SmNi4Si (Cmmm) by DFT (r2SCAN) => shear modulus of elasticity 72 GPa, Young's modulus E 190 GPa
CoNi8 (I4/mmm) by DFT (r2SCAN) => shear modulus of elasticity 111 GPa, Young's modulus E 285 GPa